Simulation summary

1. AuLa in P6₃/mmc, hexagonal: r2SCAN density of states N(E) averaged over approximately EF ± 0.2 eV 1.036 states/eV per atom, average band velocity magnitude at EF 2.599 10⁵ m/s
2. FeTaAs in P6̄2m, hexagonal: PBEsol+SOC density of states N(E) averaged over approximately EF ± 0.2 eV 0.725 states/eV per atom, highest spin magnetic moment among all atomic sites 0.461 μ_B, largest absolute orbital contribution to an atom's magnetic moment 0.037 μ_B
3. A15 SnV₃, -0.5% equibiaxial strain in (111): HSE06 density of states N(E) averaged over approximately EF ± 0.2 eV 0.807 states/eV per atom, energy relative to the unstrained structure -0.106 meV per atom, mean in-plane stress σ∥ (positive = tensile) -0.048 GPa
4. alpha-Ti in P63/mmc, +0.5% biaxial strain in the (11-20) plane: PBEsol density of states N(E) averaged over approximately EF ± 0.2 eV 1.145 states/eV per atom, average band velocity magnitude at EF 2.534 10⁵ m/s, energy relative to the unstrained structure 0.295 meV per atom, mean in-plane stress σ∥ (positive = tensile) 0.935 GPa
5. In₃Pt₇ in C2/m, monoclinic, at a pressure of 2.5 GPa: PBEsol density of states N(E) averaged over approximately EF ± 0.2 eV 0.539 states/eV per atom
6. Ca2N in R-3m: r2SCAN density of states N(E) averaged over approximately EF ± 0.2 eV 0.267 states/eV per atom, average band velocity magnitude at EF 5.144 10⁵ m/s
7. Pb₄Sb₂S in I4/mmm, tetragonal: N12 density of states N(E) averaged over approximately EF ± 0.2 eV 0.294 states/eV per atom
8. platinum silicide in P6₃/mmc, hexagonal, constrained to the PtGe lattice: HSE06 density of states N(E) averaged over approximately EF ± 0.2 eV 0.290 states/eV per atom, average band velocity magnitude at EF 11.48 10⁵ m/s
9. Pd₆LaAs in P4/mmm, tetragonal: HSE06 density of states N(E) averaged over approximately EF ± 0.2 eV 0.298 states/eV per atom
10. GaCuAu₂ in P4/mmm, tetragonal, constrained to the Pt₂CuGa lattice: HSE06 density of states N(E) averaged over approximately EF ± 0.2 eV 0.221 states/eV per atom, average band velocity magnitude at EF 13.57 10⁵ m/s
11. TaW₂Se₆ in Cm, monoclinic, constrained to the W₂VSe₆ lattice: mBEEF density of states N(E) averaged over approximately EF ± 0.2 eV 0.388 states/eV per atom
12. AgBr₄ in C2/m, monoclinic: HSE06+D3(BJ) (remark: doubtful) density of states N(E) averaged over approximately EF ± 0.2 eV 0.247 states/eV per atom
13. PdNi3S4 in P-43m: PBEsol density of states N(E) averaged over approximately EF ± 0.2 eV 0.913 states/eV per atom
14. VFeCoRh in Pmmm: r2SCAN (remark: doubtful) density of states N(E) averaged over approximately EF ± 0.2 eV 0.691 states/eV per atom, average band velocity magnitude at EF 3.331 10⁵ m/s, spin polarization ratio near the Fermi energy -83.87 %, highest spin magnetic moment among all atomic sites 2.875 μ_B, μ_orb of the most magnetic element 0.053 μ_B
15. In2AlAs2Sb in P-3m1: PBEsol density of states N(E) averaged over approximately EF ± 0.2 eV 0.459 states/eV per atom
16. Cr₂Zr₂CN₃ in Imm2, orthorhombic: r2SCAN density of states N(E) averaged over approximately EF ± 0.2 eV 0.427 states/eV per atom, spin polarization ratio near the Fermi energy 40.05 %, highest spin magnetic moment among all atomic sites 1.523 μ_B
17. BaAg2SbSi in I4mm, on the lattice of BaAg2GeSi: PBEsol density of states N(E) averaged over approximately EF ± 0.2 eV 0.286 states/eV per atom
18. Ru3Ir4 in I4/mmm: PBEsol density of states N(E) averaged over approximately EF ± 0.2 eV 0.912 states/eV per atom
19. Ta2Ir3Co3 in Pm, on the lattice of Mo2Ir3Co3: MVS (remark: doubtful: the cells may be in different spin or electronic states, so their differences needn't come from the stated change) density of states N(E) averaged over approximately EF ± 0.2 eV 0.641 states/eV per atom
20. Ni₂Au₃Ca in P6/mmm, hexagonal, constrained to the BaAu₃Ni₂ lattice: PBEsol+SOC density of states N(E) averaged over approximately EF ± 0.2 eV 0.725 states/eV per atom, highest spin magnetic moment among all atomic sites 0.167 μ_B, largest absolute orbital contribution to an atom's magnetic moment 0.007 μ_B
21. CuSc₄SeS₂ in P2/m, monoclinic, constrained to the Y₄CuSeS₂ lattice: PBEsol density of states N(E) averaged over approximately EF ± 0.2 eV 0.724 states/eV per atom
22. La4NiPdN4 in Cmmm, +1.2% biaxial strain in the (001) plane: r2SCAN (remark: doubtful: the average over energy may be far from the value at the Fermi level itself, and can even change the other way) density of states N(E) averaged over approximately EF ± 0.2 eV 0.146 states/eV per atom
23. Au₂BaGe in P6₃/mmc, hexagonal: LDA density of states N(E) averaged over approximately EF ± 0.2 eV 0.456 states/eV per atom
24. AgPdV₂ in P4/mmm, tetragonal: HSE06 density of states N(E) averaged over approximately EF ± 0.2 eV 0.667 states/eV per atom, average band velocity magnitude at EF 3.991 10⁵ m/s, GH 79.80 GPa, Young's modulus E in the Hill approximation 209.4 GPa, elastic stiffness coefficient c11 249.2 GPa, elastic stiffness coefficient c12 203.9 GPa